SnSSe (S-Sn-Se upward) on SnSe$_{2}$, AbC CaB stacked heterobilayer (sites lettered from the bottom, anions in capitals, strained to a common lattice) was studied in optB86b-vdW (remark: not checked against measurements; sensitive to the choice of valence shells), where its relative energy with respect to AbC AbC stacking equals 99.81 meV per unit cell and its interlayer distance between facing atomic planes equals 3.701 angstrom. the AlI$_{2}$* + CuI* → AlI$_{3}$* + Cu* reaction on η2-phase CuAl(001) (Al/Cu-terminated, b < c < a) was studied in r2SCAN+rVV10//rev-vdW-DF2 (remark: the same calculation in rev-vdW-DF2 missed its lab check; a lower path, on which other bonds change too, may exist), where its activation energy relative to the separately adsorbed reactants equals 1.02 eV. polar orthorhombic (Pca21) ZrO$_{2}$ with La on 6.25% of the cation sites and compensating vacancies on 1.56% of the O sites (clamped to the polar phase's (111) plane at -1% biaxial strain, in its own lowest orientation, one quasi-random Zr30La2O63 cell) was studied in r2SCAN+rVV10, where its mean net Bader charge of La equals 2.14 e, its mean net Bader charge of Zr equals 2.68 e and its mean net Bader charge of O equals -1.34 e. the vapor-phase ligand metathesis of WH$_{3}$(O)Cl with BH$_{3}$ giving WH$_{4}$(O) and BH$_{2}$Cl was studied in collision-limit rate theory on CCSD(T)//ωB97X-D3(BJ) (remark: not checked against measurements; no saddle was found, and the real rate may be far lower; the pair may be trapped as a complex), where its upper-bound log₁₀[k$_{∞}$(100 °C)/(cm³ molec⁻¹ s⁻¹)] equals -22.6, its upper-bound log₁₀[k$_{∞}$(200 °C)/(cm³ molec⁻¹ s⁻¹)] equals -19.6, its upper-bound log₁₀[k$_{∞}$(300 °C)/(cm³ molec⁻¹ s⁻¹)] equals -17.6 and its upper-bound log₁₀[k$_{∞}$(400 °C)/(cm³ molec⁻¹ s⁻¹)] equals -16.2. polar orthorhombic (Pca21) HfO2 with La on 6.25% of the cation sites and Ta on 6.25% of the cation sites ((001) film at +2% biaxial strain, one quasi-random Hf28La2Ta2O64 cell, uniform polarization reversal with the polar and spacer layers swapping roles) was studied in r2SCAN+rVV10, where its mean anion shift relative to the cation sublattice equals 0.507 angstrom and its effective charge per anion over the polarization reversal path equals -1.87 e. The reaction C2H5* + H* → C2H6(g) (recombinative desorption) at two bonded surface atoms (In-C2H5 and As-H) on otherwise adsorbate-free InAs(110) surface (1.57 nm² cell) was studied in RPBE//r2SCAN+rVV10 (remark: not checked against measurements), where its ΔE$_{rxn}$ (separated products) equals -0.96 eV, its energy change of reaction up to the adsorbed products equals -0.80 eV and its desorption energy of the gaseous product equals -0.16 eV. An O atom (bonded to 1 In and 2 Ga; 2.61 Å from the defect) at an O vacancy holding two H (charge +2; as one H on metal and a hydroxyl; the missing O was bonded to 2 Ga and 1 Zn; nearest metals Ga at 1.9 Å, Ga at 2.2 Å, Zn at 2.6 Å, Ga at 3.0 Å and Ga at 3.6 Å) in amorphous oxide with a metal composition of In:Ga:Zn = 1:4:1 was studied in DFT (r2SCAN) (remark: such values missed their lab check; a learned potential made the glass), where its ¹⁷O QCC (C_Q) equals 5.18 MHz and its EFG tensor asymmetry equals 0.52. Within hybrid DFT (HSE06), tetragonal P42/nmc HfO$_{2}$ co-doped with Al on 6.25% of cation sites and H on 3.12% of anion sites (stress-free, one quasi-random Hf30Al2O62H2 cell) (remark: not checked against measurements; the tetragonal cell is distorted, and is tetragonal only on average; the cell is held, and may deform if free) is found to have a direction-averaged optical permittivity of 4.36. the gas-phase ion-pair formation e⁻ + Ge(NH2)(dmamp) → Ge(NH2)⁻ + dmamp⁺ (rearranged) + e⁻ (dmamp: 1-dimethylamino-2-methyl-2-propoxo) was studied in r2SCAN-D4//ωB97X-D3(BJ) (remark: not checked against measurements), where its thermodynamic threshold energy at 0 K equals 8.47 eV. Substitutional Sc on the Hf site adjacent to substitutional F on the O site ($\mathrm{Sc_{Hf}}$–$\mathrm{F_{O}}$) in monoclinic HfO$_{2}$ in P2$_{1}$/c, #14 (charge -1, spin 1/2, on the O site with 3 Hf at a mean 2.08 Å, about C1 symmetry, nucleus: Hf with 7 O at 2.05 to 2.24 Å, 3.39 Å from the atom with the most spin) was studied in PBEsol on HSE06 geometries, where its Voronoi spin population of the atom equals 0.038 electrons. A neutral P atom on N's site in H-passivated AlN(000-1) (H on three top atoms in four, 1.00 nm² cell) was studied in RPBE//r2SCAN+rVV10 (remark: r2SCAN+rVV10 missed its lab check; includes a rearrangement of the surface), where its ΔE$_{seg}$, 5th atomic layer → covered outermost-layer site (< 0 if favourable) equals -0.89 eV, its segregation energy to a threefold site of the outermost atomic layer from the fifth (negative values favor segregation) equals -2.23 eV and its E$_{seg}$ (atomic layer 5 → 3, negative if favorable) equals -0.18 eV. the oxidation of the In–As bond in the InAs cluster model In(OH)$_{2}$(H$_{2}$O)-AsH$_{2}$ by H$_{2}$O$_{2}$ in aqueous solution (no further explicit waters, etchant at 1 mol/L, multistep oxidation) was studied in DLPNO-CCSD(T)/CBS//B3LYP-D4 plus ωB97M-V/SMD solvation (remark: this method missed its lab check; the change with temperature is unreliable; B3LYP-D4 and ωB97M-V disagree, so the saddle may be misplaced; the metal has fewer neighbors than in many solids, so may react far more easily than its film; the metal may hold too few waters; ωB97M-V's barriers on metals are below measured ones), where its log10 of the Eyring rate constant per bond (s⁻¹) at 80 °C and 1 M etchant equals -3.2.